formula; symmetry; system; functional; result
Al3B2P3As2; R3m; -; PET-MAD-S 1.6 (machine-learned potential); formation energy from the elements -0.3 eV per atom
trigonal Hf2CN4; P-3m1, #164; -; r2SCAN meta-GGA; electron effective mass m* 0.90 m_0
tetragonal Y-Fe-In-Ga compound Y8Fe2InGa5; I4/mmm, #139; -; PET-OMat-S (machine-learned potential); volume 23 A^3/atom
Li2InGaSSe3; P1; -; r2SCAN meta-GGA; formation energy from the elements -1.1 eV per atom
orthorhombic Li-Cu-Ag-Zn compound LiCuAg3Zn4; Imm2, #44; biaxial ε∥ = +1%, (010) plane; r2SCAN meta-GGA; volume 15 A^3/atom
rhombohedral beryllium mercury zinc selenide Be2HgZn2Se5; R3m, #160; -; HSE06 hybrid DFT; calculated lowest direct band-gap energy E_dir 1.549 eV
tetragonal hafnium vanadium tungsten oxide HfV2WO10; P4, #75; at a pressure of 2.5 GPa; r2SCAN meta-GGA; volume change -5.726 %
TiAg2Al5; I4/mmm; -; r2SCAN meta-GGA; bulk modulus K 108 GPa
orthorhombic ordered TiCl1.5Br1.5; Amm2, #38; biaxial ε∥ = +1.5%, (010) plane; rev-vdW-DF2; volume 26 A^3/atom
rhombohedral In2Ga5P5Sb2; R3m, #160; at a pressure of 0.5 GPa; SG4; volume 24 A^3/atom
Cs2CaMnF6; P4/mmm; -; PBE+U; "a-axis lattice constant 4.504 Å; unit cell dimension c 8.921 Å"
monoclinic C5H10N2O6; P21, #4; -; r2SCAN+D3(BJ); maximum first-shell bond length around oxygen 1.265 Å
tetragonal palladium lead antimonide Pd5PbSb; P4/mmm, #123; -; GGA-PBEsol; formation energy from the elements -0.3 eV per atom
trigonal lead manganese fluoride PbMn2F6; P-31m, #162; spins antiparallel between neighbouring (11-20) planes; GGA-PBEsol; volume 15 A^3/atom
cubic rhodium cobalt carbide RhCo3C; Pm-3m, #221; -; HSE06 hybrid DFT; net magnetization 1.4 Bohr magnetons per atom
NiGeO3; R-3; -; SevenNet-0 (machine-learned potential); volume 10 A^3/atom